DFT results

rev-vdW-DF2 run on monoclinic MoO2 (space group P21/c) finished: μ_spin(Mo) = 0.00 Bohr magnetons